WC predicts that the (11-20) surface of PtFeO2 (R-3m) (5.6 Å film) has a work function φ of 4.62 eV.

GGA-PBEsol gives a Pt substitutional on Ag in Mg₄PdAg₂ (R3̄m, no. 166) (1 out of 8) a ΔE_sub of -1.34 eV.

DFT-LDA predicts that a freestanding sheet of Hf₂SnS₅Se (Cm, no. 8) (2L) (remark: doubtful) has an ionization energy of 6.43 eV.

r2SCAN meta-GGA predicts that a neutral Pt-on-Rh antisite in Ir2RhPt (P4/mmm) (32-atom cell) has an electronic DOS in a window of about ±0.4 eV centered on the Fermi energy of 1.255 states/eV per atom.

r2SCAN meta-GGA gives Ni₂AuSn₄ (101̄1) (R3̄m, no. 166) (10.9 Å thick layer) a work function φ of 4.46 eV.

GGA-PBEsol predicts that the (001) surface of HfZr2 (Cmcm) (12.7 Å film) has an electronic DOS in a window of about ±0.2 eV centered on the Fermi energy of 1.238 states/eV per atom.

r2SCAN-L gives neutral Sc on the Pd site (site 3 of 5) in ScPd₁₂Sn₃ (P4/mmm, no. 123) (32-atom simulation cell) an electronic DOS in a window of about ±0.4 eV centered on the Fermi energy of 0.400 states/eV per atom.

HSE06 hybrid DFT predicts that a S substitutional on P in Nb₄InC₂P (P6̄m2, no. 187) (1 out of 4) has an electronic DOS in a window of about ±0.4 eV centered on the Fermi energy of 0.338 states/eV per atom.